Calculated properties

Task: estimate the r²SCAN+rVV10 result for Cs₂CdGeSe₄ in No. 29.
Answer: volume per atom 33 Å^3/atom